First-principles data

crystal  case  theory  remark  isotropic ¹¹⁵In hyperfine coupling [MHz]  principal ¹¹⁵In hyperfine value (smallest in size) [MHz]  principal ¹¹⁵In hyperfine value (middle in size) [MHz]  principal ¹¹⁵In hyperfine value (largest in size) [MHz]
non-crystalline InGaZnO$_4$  In atom (neighbours O at 2.15, 2.18, 2.19, 2.28, 2.29 and 2.34 Å; nearest metal Ga at 3.28 Å; 4.48 Å from the defect) at an O vacancy holding two H (charge +1; as one H on metal and a hydroxyl; the missing O was bonded to 1 In and 2 Ga; nearest metals Ga at 2.0 Å, Ga at 2.2 Å, In at 2.3 Å, Zn at 2.9 Å and Zn at 3.0 Å)  r2SCAN meta-GGA  not checked against measurements; a learned potential made the glass; it may ionize in a larger cell; this method's Ga and In couplings were 30 to 70% too small in two measured radicals; the isotropic part lacks core polarization; this form is never the stable one in HSE06  167  166  166  168